Simulation summary

a-InGaO (In:Ga = 2:1), In atom (bonded to 5 O; 3.42 Å from the defect) at interstitial H (charge +1; as a hydroxyl; nearest metals Ga at 2.3 Å, In at 2.4 Å, Ga at 2.6 Å, In at 3.0 Å and In at 3.4 Å) by HSE06 on r²SCAN geometries (remark: such values missed their lab check, which had only other elements; a learned potential made the glass) -> indium-115 quadrupolar coupling C_Q -138 MHz
amorphous In-Zn oxide (In:Zn = 1:1), In atom (bonded to 6 O; 3.64 Å from the defect) at an O vacancy holding one H (charge +1; as H on metal; the missing O was bonded to 2 In and 2 Zn; nearest metals Zn at 1.9 Å, In at 2.1 Å, In at 2.2 Å, Zn at 2.3 Å and Zn at 3.0 Å) by HSE06 on r²SCAN geometries (remark: such values missed their lab check, which had only other elements; a learned potential made the glass) -> indium-115 quadrupolar coupling C_Q 152 MHz
amorphous oxide with a metal composition of In:Ga:Zn = 2:1:3, In atom (bonded to 6 O; 3.58 Å from the defect) at interstitial H (charge -1; as H on metal; nearest metals In at 1.9 Å, In at 2.0 Å, In at 3.0 Å, Zn at 3.5 Å and Zn at 3.6 Å) by DFT-r2SCAN (remark: such values missed their lab check, which had only other elements; a learned potential made the glass; usually not the lowest form at this charge; includes a lasting rearrangement of the glass) -> indium-115 quadrupolar coupling C_Q 154 MHz, EFG asymmetry parameter η 0.49
amorphous oxide with a metal composition of In:Ga:Zn = 2:1:2, In atom (bonded to 5 O at 2.08 to 2.57 Å), undefected host, quenched structure no. 6 by LAK on r²SCAN geometries (remark: such values missed their lab check, which had only other elements; a learned potential made the glass; the sign means little, as η is near 1) -> indium-115 quadrupolar coupling C_Q 247 MHz
amorphous In-Zn oxide (In:Zn = 1:2), In atom (bonded to 5 O and 1 H; to 6 O without the defect; 2.10 Å from the defect) at an O vacancy holding two H (charge +2; as one H on metal and a hydroxyl; the missing O was bonded to 1 In and 3 Zn; nearest metals Zn at 1.9 Å, Zn at 2.0 Å, In at 2.2 Å, Zn at 2.2 Å and Zn at 2.8 Å) by HSE06 on r²SCAN geometries (remark: such values missed their lab check, which had only other elements; a learned potential made the glass) -> indium-115 quadrupolar coupling C_Q 140 MHz
a-InZnO (In:Zn = 5:1), In atom (bonded to 5 O; 3.72 Å from the defect) at interstitial H (charge -1; as H on metal; nearest metals In at 1.9 Å, In at 1.9 Å, In at 2.3 Å, In at 3.0 Å and Zn at 3.6 Å) by DFT-r2SCAN (remark: such values missed their lab check, which had only other elements; a learned potential made the glass; usually not the lowest form at this charge) -> indium-115 quadrupolar coupling C_Q 143 MHz, EFG asymmetry parameter η 0.38
glassy InGaZnO4, In atom (bonded to 6 O; to 5 O without the defect; 2.79 Å from the defect) at an O vacancy holding two H (charge 0; as one H on metal and a hydroxyl; the missing O was bonded to 3 In; nearest metals In at 2.0 Å, In at 2.2 Å, In at 2.3 Å, Zn at 3.0 Å and In at 3.2 Å) by DFT-r2SCAN (remark: such values missed their lab check, which had only other elements; a learned potential made the glass; includes a lasting rearrangement of the glass; the sign means little, as η is near 1) -> indium-115 quadrupolar coupling C_Q 191 MHz, EFG asymmetry parameter η 0.99
amorphous oxide with a metal composition of In:Ga:Zn = 2:3:1, In atom (bonded to 4 O at 2.01 to 2.12 Å), undefected host, quenched structure no. 6 by r²SCAN with semicore states (remark: such values missed their lab check, which had only other elements; a learned potential made the glass) -> indium-115 quadrupolar coupling C_Q 217 MHz
amorphous oxide with a metal composition of In:Ga:Zn = 1:4:1, In atom (bonded to 5 O; 2.76 Å from the defect) at interstitial H (charge -1; as a hydroxyl; nearest metals In at 2.4 Å, Ga at 2.5 Å, Ga at 2.7 Å, In at 2.8 Å and In at 2.8 Å) by DFT-r2SCAN (remark: such values missed their lab check, which had only other elements; a learned potential made the glass; metals trap two of the electrons, and in HSE06 such forms are almost never as stable as charge +1; includes a lasting rearrangement of the glass) -> indium-115 quadrupolar coupling C_Q -182 MHz, EFG asymmetry parameter η 0.77
a-InZnO (In:Zn = 2:1), In atom (bonded to 6 O; 3.42 Å from the defect) at an O vacancy (charge +2; the missing O was bonded to 3 In and 1 Zn; nearest metals In at 2.3 Å, In at 2.5 Å, In at 2.6 Å, In at 2.8 Å and Zn at 2.9 Å) by LAK on r²SCAN geometries (remark: such values missed their lab check, which had only other elements; a learned potential made the glass; includes a lasting rearrangement of the glass) -> indium-115 quadrupolar coupling C_Q 213 MHz
amorphous In-Ga oxide (In:Ga = 1:1), In atom (bonded to 5 O; 3.84 Å from the defect) at interstitial H (charge -1; as a hydroxyl; nearest metals Ga at 2.4 Å, Ga at 2.6 Å, Ga at 2.6 Å, In at 2.7 Å and In at 3.4 Å) by LAK on r²SCAN geometries (remark: such values missed their lab check, which had only other elements; a learned potential made the glass; metals trap two of the electrons, and in HSE06 such forms are almost never as stable as charge +1; the sign means little, as η is near 1) -> indium-115 quadrupolar coupling C_Q -285 MHz
amorphous In-Ga-Zn oxide (In:Ga:Zn = 3:1:1), In atom (bonded to 4 O; 3.07 Å from the defect) at an O vacancy with one H 3.6 Å away (charge -1; as H on metal; the missing O was bonded to 3 In; the metals nearest to the vacant site are Ga at 1.7 Å, In at 1.7 Å, In at 2.3 Å, In at 3.1 Å and In at 3.1 Å) by LAK on r²SCAN geometries (remark: such values missed their lab check, which had only other elements; a learned potential made the glass; it may ionize in a larger cell; metals trap two of the electrons, and in HSE06 such forms are almost never as stable as charge +1) -> indium-115 quadrupolar coupling C_Q 255 MHz
amorphous oxide with a metal composition of In:Ga:Zn = 3:1:2, In atom (bonded to 6 O; 3.87 Å from the defect) at an O vacancy (charge 0; the missing O was bonded to 1 In and 2 Zn; nearest metals Zn at 1.7 Å, Zn at 1.8 Å, In at 1.8 Å, In at 3.2 Å and Ga at 3.5 Å) by HSE06 on r²SCAN geometries (remark: such values missed their lab check, which had only other elements; a learned potential made the glass) -> indium-115 quadrupolar coupling C_Q -113 MHz
amorphous oxide with a metal composition of In:Ga:Zn = 5:1:3, In atom (bonded to 5 O; 2.22 Å from the defect) at an O vacancy holding one H (charge +1; as H on metal; the missing O was bonded to 2 In and 2 Zn; nearest metals Zn at 1.9 Å, Zn at 2.0 Å, In at 2.2 Å, In at 2.4 Å and Ga at 3.3 Å) by DFT-r2SCAN (remark: such values missed their lab check, which had only other elements; a learned potential made the glass) -> indium-115 quadrupolar coupling C_Q -207 MHz, EFG asymmetry parameter η 0.68
amorphous oxide with a metal composition of In:Ga:Zn = 1:3:6, In atom (bonded to 5 O; 3.54 Å from the defect) at an O vacancy (charge 0; the missing O was bonded to 1 Ga and 3 Zn; nearest metals Ga at 1.4 Å, Zn at 1.7 Å, Zn at 1.8 Å, Zn at 2.5 Å and Zn at 3.5 Å) by DFT-r2SCAN (remark: such values missed their lab check, which had only other elements; a learned potential made the glass; the sign means little, as η is near 1) -> indium-115 quadrupolar coupling C_Q -140 MHz, EFG asymmetry parameter η 0.99
glassy In2O3, In atom (bonded to 5 O; 3.25 Å from the defect) at interstitial H (charge -1; as a hydroxyl; nearest metals In at 2.6 Å, In at 2.7 Å, In at 2.7 Å, In at 2.8 Å and In at 2.9 Å) by DFT-r2SCAN (remark: such values missed their lab check, which had only other elements; a learned potential made the glass; it may ionize in a larger cell; metals trap two of the electrons, and in HSE06 such forms are almost never as stable as charge +1; includes a lasting rearrangement of the glass) -> indium-115 quadrupolar coupling C_Q 185 MHz, EFG asymmetry parameter η 0.02
amorphous In-Ga-Zn oxide (In:Ga:Zn = 1:3:2), In atom (bonded to 6 O at 2.10 to 2.38 Å), defect-free, quenched sample 8 by r²SCAN with semicore states (remark: such values missed their lab check, which had only other elements; a learned potential made the glass) -> indium-115 quadrupolar coupling C_Q -163 MHz
a-InZnO (In:Zn = 1:3), In atom (bonded to 4 O at 2.02 to 2.13 Å), undefected host, quenched structure no. 6 by r²SCAN with semicore states (remark: such values missed their lab check, which had only other elements; a learned potential made the glass) -> indium-115 quadrupolar coupling C_Q 323 MHz
a-InGaO (In:Ga = 1:2), In atom (with a share of the trapped electrons; neighbours O at 2.09, 2.13, 2.15, 2.59 and 2.64 Å; nearest metal Ga at 2.57 Å; 3.07 Å from the defect) at an O vacancy holding one H (charge -1; as H on metal; the missing O was bonded to 1 In and 3 Ga; nearest metals Ga at 1.4 Å, Ga at 2.0 Å, Ga at 2.3 Å, In at 3.1 Å and Ga at 3.3 Å) by HSE06 on r²SCAN geometries (remark: such values missed their lab check, which had only other elements; a learned potential made the glass; metals trap two of the electrons, and in HSE06 such forms are almost never as stable as charge +1) -> indium-115 quadrupolar coupling C_Q 399 MHz, EFG asymmetry parameter η 0.56
amorphous oxide with a metal composition of In:Ga:Zn = 3:2:1, In atom (bonded to 6 O at 2.08 to 2.28 Å), undefected host, quenched structure no. 8 by r²SCAN with semicore states (remark: such values missed their lab check, which had only other elements; a learned potential made the glass) -> indium-115 quadrupolar coupling C_Q 202 MHz
amorphous In-Ga-Zn oxide (In:Ga:Zn = 1:2:1), In atom (bonded to 6 O at 2.06 to 2.59 Å), defect-free, quenched sample 8 by LAK on r²SCAN geometries (remark: such values missed their lab check, which had only other elements; a learned potential made the glass) -> indium-115 quadrupolar coupling C_Q 210 MHz
amorphous oxide with a metal composition of In:Ga:Zn = 4:1:1, In atom (bonded to 6 O at 2.07 to 2.51 Å), undefected host, quenched structure no. 7 by r²SCAN with semicore states (remark: such values missed their lab check, which had only other elements; a learned potential made the glass; the sign means little, as η is near 1) -> indium-115 quadrupolar coupling C_Q 108 MHz
amorphous oxide with a metal composition of In:Ga:Zn = 5:1:6, In atom (bonded to 5 O; 3.35 Å from the defect) at an O vacancy with one H 2.4 Å away (charge -1; as H on metal; the missing O was bonded to 1 In and 2 Zn; the metals nearest to the vacant site are Zn at 1.5 Å, Zn at 1.6 Å, In at 2.4 Å, Zn at 2.8 Å and Zn at 2.9 Å) by LAK on r²SCAN geometries (remark: such values missed their lab check, which had only other elements; a learned potential made the glass; it may ionize in a larger cell; metals trap two of the electrons, and in HSE06 such forms are almost never as stable as charge +1) -> indium-115 quadrupolar coupling C_Q -95 MHz
amorphous oxide with a metal composition of In:Ga:Zn = 2:1:1, In atom (bonded to 5 O; to 6 O without the defect; 2.35 Å from the defect) at an O vacancy (charge 0; the missing O was bonded to 2 In, 1 Ga and 1 Zn; nearest metals Ga at 2.2 Å, Zn at 2.2 Å, In at 2.3 Å, In at 2.6 Å and In at 3.0 Å) by LAK on r²SCAN geometries (remark: such values missed their lab check, which had only other elements; a learned potential made the glass; includes a lasting rearrangement of the glass) -> indium-115 quadrupolar coupling C_Q 161 MHz
a-InGaO (In:Ga = 3:1), In atom (bonded to 6 O; 3.10 Å from the defect) at interstitial H (charge +1; as a hydroxyl; nearest metals In at 2.4 Å, In at 2.6 Å, Ga at 2.8 Å, In at 2.8 Å and In at 3.0 Å) by LAK on r²SCAN geometries (remark: such values missed their lab check, which had only other elements; a learned potential made the glass; includes a lasting rearrangement of the glass) -> indium-115 quadrupolar coupling C_Q -374 MHz
amorphous oxide with a metal composition of In:Ga:Zn = 1:1:4, In atom (bonded to 6 O at 2.09 to 2.24 Å), undefected host, quenched structure no. 5 by LAK on r²SCAN geometries (remark: such values missed their lab check, which had only other elements; a learned potential made the glass) -> indium-115 quadrupolar coupling C_Q -164 MHz
amorphous oxide with a metal composition of In:Ga:Zn = 1:1:2, In atom (bonded to 5 O; 2.60 Å from the defect) at two interstitial H from a split H2 (charge 0; as one H on metal and a hydroxyl; the metals nearest to either H are Zn at 1.6 Å, Zn at 2.5 Å, In at 2.6 Å, In at 2.6 Å and In at 2.8 Å) by HSE06 on r²SCAN geometries (remark: such values missed their lab check, which had only other elements; a learned potential made the glass) -> indium-115 quadrupolar coupling C_Q -131 MHz